First-principles data

Compound  Space group  Functional  Absorptive part ε_2 of the interband dielectric function averaged from 800 to 2500 nm
Sc6InAs2Te3  C2/m  r2SCAN  17
Sc2ZrNi4Ge2Si2  Immm  r2SCAN  26
BaRuAuP  P4/nmm  r2SCAN  23
Nb2CuP  P2_1/m  r2SCAN  41
YMo2Ga2  I4/mmm  r2SCAN  23
CaLaPdZn  Amm2  r2SCAN  47
MgZr9In2  P4/mmm  r2SCAN  51
Y2Ni3GaSn4  P-4m2  r2SCAN  24
Ca2NiAl4Si2  I4/mmm  r2SCAN  13
Co2RhAl3  P4/mmm  r2SCAN  27
Sr2Pt  Fm-3m  r2SCAN  27
Au5As  P4/mmm  r2SCAN  44
SmRu2B2  Fddd  r2SCAN  25
TaCoIr2  P4/mmm  r2SCAN  40
ScZn2In  Cmcm  r2SCAN  37
Y6SnAs2S3  C2/m  r2SCAN  6.4
HfNbTe4  P-3m1  r²SCAN+rVV10  19
ZrCuAs2  P4/nmm  r2SCAN  27
La2Pd4Ge3P  P-4m2  r2SCAN  30
MgZr2Ir2  P4/mbm  r2SCAN  29
Pd8As2Te  C2/m  r2SCAN  43
Hf3CTe  Cmcm  r2SCAN  41
SrLaNi2Sn4  Amm2  r2SCAN  23
HfMn2  R-3m  r2SCAN  36
Sc2HfPt3  Immm  r2SCAN  30
Y2FeNiC  P4/mmm  r2SCAN  26
V2FeNi  P4/mmm  r2SCAN  39
MnPd5P  P4/mmm  r2SCAN  26
Y3Zn4Sn4  Immm  r2SCAN  28
Y2IrCu2  C2/c  r2SCAN  38
Ti2Ni12P7  P-6  r2SCAN  45
La4PtAsS2  P2/m  r²SCAN+rVV10  16